Calculations on the (010) surface of Pt6Ni5Si (Cmmm, orthorhombic) (17.3 Å thick layer) with r2SCAN (remark: doubtful) yield a net magnetic moment μ of 0.47 μB/atom. With r²SCAN+rVV10, we obtain for Ru5Ir6Co (Immm, orthorhombic) a net magnetic moment μ of 0.19 μB/atom. With HSE06, we obtain for the (100) surface of Rb2NiCl5 (I4mm) (17.6 Å film) a net magnetic moment μ of 0.12 μB/atom. Calculations on the (10-10) surface of Fe2Si (P-62m) (22.2 Å film) with PBEsol yield a net magnetic moment μ of 1.29 μB/atom. With r2SCAN, we obtain for Mn3Cr2Fe3Co3Si5 (R3m, rhombohedral) (remark: doubtful) a net magnetic moment μ of 0.50 μB/atom. Calculations on Cs2MnF2Cl4 (I4/mmm, tetragonal) with r2SCAN yield a net magnetic moment μ of 0.33 μB/atom. With BEEF-vdW, we obtain for the (010) surface of FeF2 (Pbcn, orthorhombic) (11.5 Å thick layer) (remark: not the ground state) a net magnetic moment μ of 1.33 μB/atom. Calculations on the (0001) surface of Co (P6/mmm, hexagonal) (8.0 Å thick layer) with HSE06 (remark: doubtful: the cells may be in different spin or electronic states, so their differences needn't come from the stated change) yield a net magnetic moment μ of 1.94 μB/atom. With HISS, we obtain for the (100) surface of LaCoSb2 (P4/nmm, tetragonal) (8.7 Å thick layer) a net magnetic moment μ of 0.49 μB/atom. Calculations on CsCrVCl6 (P312) with r2SCAN yield a net magnetic moment μ of 0.67 μB/atom. With PBEsol, we obtain for a film, in (100) orientation, of Sc4FeCo3 (thickness ≈ 9 Å, indexed as {110} in the underlying cubic cell, Ru substituted for the outermost Co) a net magnetic moment μ of 0.25 μB/atom. Calculations on the (100) surface of Ni3Fe (P4/nmm, tetragonal) (4.9 Å thick layer) with PBEsol yield a net magnetic moment μ of 1.22 μB/atom. With PBEsol, we obtain for the (100) surface of BaFeCoP2 (I-4m2, tetragonal) (7.4 Å thick layer) a net magnetic moment μ of 0.13 μB/atom. With HSEsol, we obtain for the (010) surface of Ga2MnWO8 (Cmmm, orthorhombic) (10.0 Å thick layer) a net magnetic moment μ of 0.25 μB/atom. Calculations on the (100) surface of Na3VBr6 (C2, monoclinic) (10.1 Å thick layer) with PBEsol yield a net magnetic moment μ of 0.20 μB/atom. With HSE06, we obtain for PtSn2V2Se10 (Cm, monoclinic) a net magnetic moment μ of 0.17 μB/atom. Calculations on SrAgVTe3 (P21/m) with optPBE-vdW yield a net magnetic moment μ of 0.34 μB/atom. With HLE16, we obtain for the (110) surface of VMnAl2 (F-43m, cubic) (4.1 Å thick layer) a net magnetic moment μ of 1.98 μB/atom. Calculations on the (100) surface of RbK2OsO4 (I-4m2, tetragonal) (12.7 Å thick layer) with WC yield a net magnetic moment μ of 0.12 μB/atom. With r2SCAN, we obtain for the (110) surface of Pt2NiAg (P4/mmm, tetragonal) (3.9 Å thick layer) a net magnetic moment μ of 0.50 μB/atom. With r2SCAN, we obtain for a film, in (110) orientation, of FePd2Zn (~8 Å thick) a net magnetic moment μ of 0.89 μB/atom. With HSE06, we obtain for a (11-20) film of GdB2 (about 8 Å thick, with Sc for the outermost Gd) a net magnetic moment μ of 1.43 μB/atom. Calculations on the (001) surface of UCrO4 (P2_1/c, monoclinic) (10.7 Å thick layer) with r2SCAN (remark: doubtful) yield a net magnetic moment μ of 0.50 μB/atom. Calculations on the (010) surface of MnFe3PtNi3 (Imm2, orthorhombic) (9.0 Å thick layer) with PBEsol yield a net magnetic moment μ of 1.72 μB/atom. Calculations on hexagonal Tb2O3 with TASK yield a net magnetic moment μ of 2.40 μB/atom. With HISS, we obtain for the (100) surface of Li2EuGeS4 (I-42m) (16.2 Å film) a net magnetic moment μ of 0.88 μB/atom. Calculations on the (001) surface of K2IrCl2Br4 (C2/m, monoclinic) (11.7 Å thick layer) with PBEsol yield a net magnetic moment μ of 0.11 μB/atom. Calculations on the (110) surface of Cs2NaTiF6 (Fm-3m, cubic) (12.3 Å thick layer) with HISS yield a net magnetic moment μ of 0.10 μB/atom. Calculations on Ti4NbCo5 (P4/mmm, tetragonal) with r2SCAN yield a net magnetic moment μ of 0.55 μB/atom. Calculations on the (11-20) surface of Fe4PtNi3 (R3m) (5.1 Å film) with r2SCAN (remark: doubtful: the cells may differ in a second way, such as a distortion that only some of them made, so their differences needn't come from the stated change) yield a net magnetic moment μ of 1.85 μB/atom. Calculations on Na3Li3Zn2NiO6 (P31m) with HSE06 yield a net magnetic moment μ of 0.13 μB/atom. With r2SCAN, we obtain for Ni4Te3SO4 (I4mm, tetragonal) a net magnetic moment μ of 0.35 μB/atom.